Calculated properties

We ran optB88-vdW on the (001) surface plane of AlTa₃ (space group Cmcm, no. 63) (d_slab = 4.7 Å) and found that its density of states within about 0.2 eV of the Fermi level is 1.240 states/eV per atom.
When the (112̄0) surface plane of RhSrBaGe (space group R3m, no. 160) (d_slab = 4.3 Å) is calculated with HSEsol+SOC (remark: doubtful), the density of states within about 0.2 eV of the Fermi level is 0.723 states/eV per atom.
We ran BEEF-vdW on the (101) surface plane of Sn₄AuCo (space group P4/mmm, no. 123) (d_slab = 14.8 Å) and found that its density of states within about 0.2 eV of the Fermi level is 0.547 states/eV per atom.
When the (010) surface plane of Al₅GaCo₆ (space group Cmmm, no. 65) (d_slab = 18.0 Å) is calculated with hybrid DFT (HSE06), the density of states within about 0.2 eV of the Fermi level is 0.218 states/eV per atom.
We ran DFT (r2SCAN) on the (110) surface plane of CuZr₂Hf (space group P4/mmm, no. 123) (d_slab = 11.1 Å) and found that its density of states within about 0.2 eV of the Fermi level is 1.203 states/eV per atom.
We ran DFT (LDA) on the (10-10) surface of Zr6CuAs2 (space group P-62m) (19.2 Å film) and found that its density of states within about 0.2 eV of the Fermi level is 1.004 states/eV per atom.
We ran hybrid DFT (HSE06) on the (101̄0) surface plane of Al₂Pt₃Sc (space group P6₃/mmc, no. 194) (d_slab = 11.1 Å) and found that its density of states within about 0.2 eV of the Fermi level is 0.427 states/eV per atom.
When the (100) surface of MnAu3 (space group I4/mmm) (6.0 Å film) is calculated with DFT (LDA), the density of states within about 0.2 eV of the Fermi level is 0.464 states/eV per atom and the largest spin moment on one atom is 4.276 μB.
We ran DFT (r2SCAN) on V5Mo2 (space group C2/m) and found that its density of states within about 0.2 eV of the Fermi level is 1.147 states/eV per atom.
When the (010) surface of HfNiP (space group Pnma) (7.3 Å film) is calculated with TM, the density of states within about 0.2 eV of the Fermi level is 0.835 states/eV per atom.
When the (010) surface plane of Al₅GaLa₂ (space group Amm2, no. 38) (d_slab = 13.2 Å) is calculated with r²SCAN+SOC (remark: doubtful), the density of states within about 0.2 eV of the Fermi level is 0.465 states/eV per atom.
When FeCo2Ni2 (space group R3m) is calculated with DFT (r2SCAN), the density of states within about 0.2 eV of the Fermi level is 0.954 states/eV per atom, the spin polarisation near the Fermi level is -72.00 % and the largest spin moment on one atom is 2.859 μB.
When MgYPd (space group P-62m) is calculated with DFT (r2SCAN), the density of states within about 0.2 eV of the Fermi level is 0.757 states/eV per atom.
When a thin film exposing the (112̄0) face of Al₂SrH₂ (about 14 Å thick, with fluorine in place of the outermost hydrogen) is calculated with DFT (PBEsol), the density of states within about 0.2 eV of the Fermi level is 0.249 states/eV per atom.
We ran DFT (PBEsol) on the (101) surface of BaRh2B2 (space group I4/mmm) (7.3 Å film) (remark: doubtful) and found that its density of states within about 0.2 eV of the Fermi level is 0.380 states/eV per atom.
We ran vdW-DF-cx on the (110) surface of VRuIrGa (space group F-43m) (4.2 Å film) and found that its density of states within about 0.2 eV of the Fermi level is 0.624 states/eV per atom.
When the (100) surface of MgPd8 (space group I4/mmm) (4.1 Å film) is calculated with DFT (r2SCAN), the density of states within about 0.2 eV of the Fermi level is 1.788 states/eV per atom.
We ran optPBE-vdW on the (100) surface plane of Zn₂AgPd₈ (space group C2/m, no. 12) (d_slab = 6.5 Å) (remark: doubtful: the average over energy may be far from the value at the Fermi level itself, and can even change the other way) and found that its density of states within about 0.2 eV of the Fermi level is 0.944 states/eV per atom.
We ran DFT (PBEsol) on the (10-10) surface of HfTiN2 (space group P-3m1) (8.9 Å film) and found that its density of states within about 0.2 eV of the Fermi level is 0.405 states/eV per atom.
We ran DFT (LDA) on a (101) film of Ti2WSi2 (about 11 Å thick (on the ordered crystal's own axes), with Hf for the outermost Ti) and found that its density of states within about 0.2 eV of the Fermi level is 0.526 states/eV per atom.
When the (112̄0) surface plane of AlTa₂C (space group R3m, no. 160) (d_slab = 9.2 Å) is calculated with hybrid DFT (HSE06), the density of states within about 0.2 eV of the Fermi level is 0.335 states/eV per atom.
When InZn₂Sb₂ (space group P3̄m1, no. 164) is calculated with DFT (r2SCAN), the density of states within about 0.2 eV of the Fermi level is 0.321 states/eV per atom.
When the (101̄0) surface plane of GaIn₂Mg₆ (space group P6̄2m, no. 189) (d_slab = 6.9 Å) is calculated with HSEsol+SOC (remark: doubtful: the k-mesh, or the interpolation on it, may be too coarse), the density of states within about 0.2 eV of the Fermi level is 0.178 states/eV per atom.
We ran DFT (r2SCAN) on the (101) surface plane of PtRu₂Sc₃ (space group P4/mmm, no. 123) (d_slab = 12.2 Å) and found that its density of states within about 0.2 eV of the Fermi level is 0.446 states/eV per atom.